Calculated properties

- bixbyite In<sub>2</sub>O<sub>3</sub> [Ia-3, cubic], substitutional tin impurity at the indium site complexed with a substitutional carbon impurity at the oxygen site, charge 0, C1 symmetry, atom: the defect's C, with 1 Sn and 3 In as neighbours: DFT-r2SCAN largest principal self-force constant with all other atoms frozen 22.4 eV/Å², second-largest eigenvalue of the single-atom Hessian (all other atoms frozen) 14.5 eV/Å², lowest eigenvalue of the single-atom Hessian (all other atoms frozen) 8.16 eV/Å²
- baddeleyite-type HfO<sub>2</sub>, substitutional silicon impurity at the hafnium site complexed with a substitutional indium impurity at the hafnium site, charge 0, spin 1/2, about C1 symmetry, nucleus: In with 6 O at 2.09 to 2.32 Å, part of the defect, 2.95 Å from the atom with the most spin: r2SCAN on HSE06 geometries (remark: a lower, rearranged state exists; the isotropic part lacks core polarization) ¹¹⁵In isotropic hyperfine constant -12.5 MHz, ¹¹⁵In dipolar hyperfine coupling T (A∥ = A<sub>iso</sub> + 2T) 1.12 MHz
- initially bare Au(111), after adsorbing 1.1 Cl per nm², reaction Cl(g) → Cl(surface), 0.87 nm² cell: rev-vdW-DF2//r2SCAN+rVV10 (remark: r2SCAN+rVV10 missed its lab check) ΔE<sub>r</sub> averaged over coverage from 0 to this value -2.46 eV
- gas-phase dissociative electron attachment e⁻ + ZrCp(NMe2) → Zr(NMe2) + Cp⁻: CCSD(T)//ωB97X-D3(BJ) (remark: not checked against measurements; a ground state's spin is unsure) thermodynamic threshold energy at 0 K 2.59 eV
- α-GaN, substitutional scandium impurity at the gallium site complexed with a substitutional cadmium impurity at the gallium site, 0 charge state, S = 1/2, symmetry close to Cs: DD-PBE0 on HSE06 geometries integrated spin density summed over all Cd sites 0.04 electrons, integrated spin density summed over all Ga sites -0.03 electrons, integrated spin density summed over all N sites 0.98 electrons, integrated spin density summed over all Sc sites 0.01 electrons
- sapphire (Al<sub>2</sub>O<sub>3</sub>), substitutional sodium impurity at the aluminum site, charge +1, spin 3/2, about C3 symmetry, nucleus: Al with 6 O at 1.83 to 2.00 Å, 1.86 Å from the atom with the most spin, mean of 3 alike: r2SCAN on HSE06 geometries (remark: the ground state is unsure; the isotropic part lacks core polarization) ²⁷Al Fermi contact coupling A<sub>iso</sub> -5.54 MHz, ²⁷Al anisotropic hyperfine constant b (A∥ = a + 2b) 0.26 MHz
- amorphous Ga-Zn oxide (Ga:Zn = 1:5), O atom (bonded to 1 Ga and 3 Zn; to 1 Ga and 2 Zn without the defect; 3.11 Å from the defect) at interstitial H (charge -1; as a hydroxyl; nearest metals Zn at 2.3 Å, Zn at 2.4 Å, Zn at 2.6 Å, Ga at 2.6 Å and Zn at 2.6 Å): DFT-r2SCAN (remark: such values missed their lab check; a learned potential made the glass; metals trap two of the electrons, and in HSE06 such forms are almost never as stable as charge +1; includes a lasting rearrangement of the glass) C_Q(¹⁷O) -2.09 MHz, EFG asymmetry parameter η 0.38
- single tantalum adatom at an A-type step, with its square microfacet, on Zr(0001): r2SCAN+rVV10 (remark: this method missed its lab check on barriers; the adatom is metastable, as it's lower once it enters or rearranges the surface; it may sink or react before it hops; the slab's magnetism may be an artefact) diffusion barrier for hopping along the lower step edge 0.498 eV
- amorphous InGaZnO<sub>4</sub> with a surface OH density of 6.9 nm⁻², F atom (in ClF; bonded to Cl; accepting an H bond from O) of reacted ClF3 (split into ClF2O (with O from the slab, on In) and F (on In)), areal coverage of 0.86 per square nanometer: PBEsol ΔSCF on r2SCAN+rVV10 geometries (remark: not checked against measurements; one small patch, and a learned potential made the glass; the surface is metastable, as it has a lower form; other products may be lower; less sure, as electrons probably drifted into a level that the hole pulls down) F 1s core-level shift vs. the mean of the 3 F atoms bonded to Cl in gas-phase ClF<sub>3</sub> -3.92 eV
- the aqueous cleavage of the Si-F bond of Si(OH)3-F by water, 2 further explicit waters, in pure water, associative path: ωB97M-V/SMD//B3LYP-D4 (remark: this method missed its lab check) product complex (PC) electronic energy relative to infinitely separated reactants -20.7 kJ mol⁻¹
- In-Ga-Zn oxide (amorphous, 1:4:1 metal atomic ratio), Ga atom (neighbours O at 1.86, 1.86, 1.96, 1.97 and 1.99 Å; nearest metal Zn at 2.87 Å; 3.83 Å from the defect) at an O vacancy (charge +2; the missing O was bonded to 2 Ga and 1 Zn; nearest metals Ga at 2.2 Å, Zn at 2.5 Å, Ga at 2.9 Å, Ga at 3.0 Å and Ga at 3.2 Å): LAK ΔSCF on r2SCAN geometries (remark: not checked against measurements; a learned potential made the glass; includes a lasting rearrangement of the glass; without the cell's charged background, about 0.2 eV higher per unit of positive charge) ΔE<sub>B</sub>(Ga 2p) with respect to the pristine-film Ga average -0.67 eV
- amorphous Ga-Zn mixed oxide with a molar Ga-to-Zn ratio of 1:1, O atom (bonded to 2 Ga and 1 Zn; 2.46 Å from the defect) at interstitial H (charge +1; as a hydroxyl; nearest metals Zn at 2.4 Å, Zn at 2.4 Å, Zn at 2.4 Å, Zn at 2.7 Å and Ga at 2.7 Å): HSE06 on r2SCAN geometries (remark: such values missed their lab check; a learned potential made the glass) C_Q(¹⁷O) 5.29 MHz
- Re [P63/mmc], free-standing 0.48 nm diameter [10-10] nanowire, 6 atoms per repeat: DFT-r2SCAN (remark: magnetic here, unlike the bulk, perhaps spuriously; functionals differ widely on its moments; another spin state competes; another spin state is nearly tied, and may conduct very differently) largest atomic moment, m<sub>max</sub> 0.10 μ_B, min. on-site moment μ<sub>min</sub> (negative if antiparallel to μ<sub>max</sub>) 0.04 μ_B, summed site magnetic moments Σm_i per 6-atom cell 0.48 μ_B
- Ru(acac)2(CO)<sub>2</sub>* ⟶ Ru(acac)2(CO)* + CO* over Ru(10-15) at a precoverage of 10.6 B nm⁻², 1.69 nm² cell, acac: acetylacetonate: rev-vdW-DF2 (remark: this method missed its lab check on clean surfaces' barriers; the surface itself rearranges; the search may have missed a lower arrangement of the layer; DFT didn't follow the whole path) forward barrier E<sub>a</sub>,fwd, referenced to the adsorbed reactant 0.77 eV, apparent activation energy relative to the gas-phase reactant -2.11 eV
- alpha-quartz SiO<sub>2</sub> [P3<sub>2</sub>21, trigonal], copper interstitial complexed with a substitutional sulfur impurity at the oxygen site, charge 0, spin 1/2, about C1 symmetry, nucleus: Si with 3 O at 1.63 to 1.66 Å, 1 Cu at 2.26 Å and 1 S at 2.42 Å, 2.26 Å from the atom with the most spin: PBEsol on HSE06 geometries (remark: this charge is never the stable one) spin density integrated over the atom's Voronoi cell 0.161 electrons
- cubic Ta [Im-3m, cubic], diffusion of interstitial phosphorus, PH<sub>3</sub> and H<sub>2</sub> partial pressures of 1 bar each, dilute-solution approximation, compound formation neglected: r2SCAN + harmonic transition-state theory (remark: not checked against measurements; beyond the dilute limit, so only a formal value) log₁₀[Φ/(atoms m⁻¹ s⁻¹)] at 100 °C 9.3, log₁₀[Φ/(atoms m⁻¹ s⁻¹)] at 400 °C 15.7, log₁₀[Φ/(atoms m⁻¹ s⁻¹)] at 800 °C 18.8
- Sc-doped stepped Mo(321) (one dopant atom on the Mo site 4.0 Å below the surface): r2SCAN+rVV10 on rescaled rev-vdW-DF2 geometries (remark: the same calculation in rev-vdW-DF2 missed its lab check on pure metals) Sc-for-Mo substitution energy vs. solid scandium and molybdenum -0.07 eV
- MgZnO2 [Pmc21], Sn on Zn's site, an ordered alloy: DD-RSH-CAM (remark: a charge may not be stable) photoluminescence linewidth at room temperature for recombination of a valence-band hole with the defect in charge state +1 0.67 eV
- amorphous Ga<sub>2</sub>O<sub>3</sub>, O atom (bonded to 3 Ga at 1.87 to 1.92 Å), sample 6, generated by quenching, no defect introduced: HSE06 on r2SCAN geometries (remark: such values missed their lab check; a learned potential made the glass) C_Q(¹⁷O) 6.26 MHz
- zinc-blende InP, substitutional rhodium impurity at the indium site, charge +2, atom: P with 1 Rh at 2.27 Å and 3 In at 2.65 Å, 2.3 Å from the defect: DFT-r2SCAN net Bader charge on P in the ground state -0.50 e, P Bader charge variation ΔQ with respect to the perfect lattice 0.32 e
- interstitial hydrogen in amorphous indium titanium oxide (In:Ti = 5:1), model 1 (155 atoms/cell), Fermi level at E<sub>C</sub>, reservoir ½H<sub>2</sub>: DFT-HSE06 (remark: a learned potential made the glass; not checked against measurements) formation energy at the most stable site in charge state +1 -1.33 eV, formation energy at the energetically preferred site for net charge -1, taking only the hydride form for the -1 state 0.48 eV
- the gas-phase ion-pair formation e⁻ + WCp2H2 → WCpH2⁺ + Cp⁻ + e⁻: CCSD(T)//ωB97X-D3(BJ) (remark: not checked against measurements; some of this molecule's thresholds have a large triples correction) thermodynamic threshold energy at 0 K 10.66 eV
- monoclinic ZrO<sub>2</sub> [P2<sub>1</sub>/c, monoclinic], substitutional nitrogen impurity at the oxygen site complexed with a substitutional magnesium impurity at the zirconium site, charge +3, at a 3-fold site of O, C1 symmetry, local vibrational mode: the 2nd highest of 3, mainly a stretch of O-N: HSE06 at r2SCAN's lattice (remark: its lab check passed, but had no case like this) harmonic wavenumber ν̃ 1329 cm^-1
- In-Ga-Zn oxide (amorphous, 3:2:1 metal atomic ratio), O atom (bonded to 2 In and 1 Ga; to 3 In and 1 Ga without the defect; 3.86 Å from the defect) at an O vacancy (charge 0; the missing O was bonded to 3 In; nearest metals In at 1.9 Å, In at 1.9 Å, In at 2.5 Å, In at 3.0 Å and Ga at 3.4 Å): DFT-r2SCAN (remark: not checked against measurements; a learned potential made the glass; with the core hole its sign may differ) initial-state O 1s core-level shift (CLS) from the mean O binding energy in the defect-free film -0.13 eV, initial-state O 1s core-level shift (CLS) from the same atom's binding energy in the pristine structure -0.40 eV
- tetragonal CuAl<sub>2</sub> [I4/mcm, tetragonal], substitutional vanadium impurity at the aluminum site: DFT-r2SCAN net Bader charge of vanadium 0.61 e, V site moment, m(V) 2.29 μ_B, Ω<sub>rel</sub> -1.0 Å³, nearest V–Al separation 2.65 Å, nearest V–Cu separation 2.68 Å
- 3C-SiC [F-43m], Al on Si's site next to a vacancy of C, 3C polytype, charge 0, spin 1/2, about Cs symmetry, nucleus: Si with 4 C at 1.88 to 1.90 Å, 3.04 Å from the atom with the most spin: DFT-HSE06 spin density integrated over the atom's Voronoi cell 0.013 electrons, integrated s spin density inside the atomic PAW sphere 0.002 electrons, N<sub>p</sub>↑ − N<sub>p</sub>↓ in the atom's PAW sphere 0.004 electrons, atomic d spin population ρ<sub>d</sub> (PAW sphere) 0.002 electrons
- the reaction Ni(CH2CHCH2)(Cp)* → Ni(CH2CHCH2)* + (Cp)* on Ni-terminated δ-Ni2Si(100) (axes b < a < c) precovered with 7.6 H per nm², 1.05 nm² cell: harmonic transition-state theory on r2SCAN+rVV10//rev-vdW-DF2 (remark: the same calculation in rev-vdW-DF2 missed its lab check on clean surfaces' barriers; the layer rearranges into a higher form than its reference, and a lower one may exist; may be too fast, as any rise to the separated fragments isn't counted) log10 of the reactive sticking probability at 300 °C, assuming no blocking by the layer 0.0
- zinc-blende GaAs [F-43m], vanadium (V, which isn't a vacancy) on Ga's site, charge 0, spin 1, about Td symmetry, nucleus: As with 3 Ga at 2.45 to 2.46 Å and 1 V at 2.47 Å, 2.47 Å from the atom with the most spin, mean of 4 alike: PBEsol on HSE06 geometries (remark: the isotropic part lacks core polarization; in a test radical the isotropic part was over 25% off the all-electron value) ⁷⁵As isotropic hfcc -43.7 MHz, b(⁷⁵As) (anisotropic hf term, A∥ = a + 2b) -7.08 MHz
- elementary step CH<sub>3</sub>CH<sub>2</sub>OH* + * → CH<sub>3</sub>CHOH* + H* on Pt(111): harmonic transition-state theory on RPBE//rev-vdW-DF2 log10 of the reverse rate coefficient in s⁻¹ per surface site at 300 °C, for unit coverages of the reacting species 6.6, log10 of the reaction probability per gas-surface collision at 300 °C -9.0
- centrosymmetric orthorhombic (Pbcn) Hf<sub>0.75</sub>Zr<sub>0.25</sub>O<sub>2</sub> with Ge dopants on 6.25% of the metal sites, fully relaxed, single Hf<sub>23</sub>Zr<sub>7</sub>Ge<sub>2</sub>O<sub>64</sub> SQS: DFT-PBEsol (remark: not checked against measurements) shortest pseudocubic lattice parameter 4.904 Å, intermediate pseudocubic lattice constant 5.162 Å, length of the longest pseudocubic cell edge 5.653 Å
- HI* on Si-terminated tetragonal WSi<sub>2</sub>(112) with Cl* preadsorbed at 4.8 nm⁻², surface cell area 1.24 nm²: optB88-vdW//rev-vdW-DF2 (remark: the same calculation in rev-vdW-DF2 missed its lab check on clean surfaces; an adsorbed state may be short-lived) change in E<sub>ads</sub> with respect to the pristine surface (positive = less strongly bound) 0.13 eV
- Si-I, sulfur at a substitutional site complexed with germanium at a substitutional site, charge +1, spin 1/2, about C3v symmetry, nucleus: Si with 4 Si at 2.35 to 2.36 Å, 7.97 Å from the atom with the most spin, mean of 3 alike: DD-PBE0 on HSE06 geometries (remark: the isotropic part lacks core polarization) ²⁹Si Fermi contact term -11.4 MHz, silicon-29 dipolar hyperfine coupling constant (A∥ − A<sub>iso</sub>)/2 -0.51 MHz